HfZr₂Ag (No. 123), (110) biaxial strain, ε = +1% by r2SCAN => ε_⊥ (normal to the (110) plane) -1.212 %
rutile MgF₂ (No. 136), (110) biaxial strain, ε = +1% by r2SCAN => ε_⊥ (normal to the (110) plane) -0.371 %
ZrAl3-type Pd₃In, (110) biaxial strain, ε = -1% by r2SCAN => ε_⊥ (normal to the (110) plane) 1.204 %
δ′-Ti₂N (No. 141), (110) biaxial strain, ε = +1.5% by r2SCAN => ε_⊥ (normal to the (110) plane) -1.195 %
Ni₅GeSi (No. 123), (110) biaxial strain, ε = +2% by r2SCAN => ε_⊥ (normal to the (110) plane) -1.615 %
InGa₆P₇ (No. 119), (110) biaxial strain, ε = +2% by HSE06 => ε_⊥ (normal to the (110) plane) -1.782 %
β-PbO₂ (No. 136), (110) biaxial strain, ε = +1% by r2SCAN => ε_⊥ (normal to the (110) plane) -0.409 %
BaPt2P (I41/amd), +4.5% biaxial strain in the (110) plane by r2SCAN => ε_⊥ (normal to the (110) plane) -5.917 %